{"compound": "Ti2TaGaC2", "space_group": "P63/mmc", "method": "DFT-r2SCAN", "Ti 3d partial density of states at the Fermi level per eV per Ti atom": 0.66, "Ta 5d partial density of states at the Fermi level per eV per Ta atom": 0.52, "Ga 4s partial density of states at the Fermi level per eV per Ga atom": 0.013, "Ga 4p partial density of states at the Fermi level per eV per Ga atom": 0.12, "C 2p partial density of states at the Fermi level per eV per C atom": 0.039}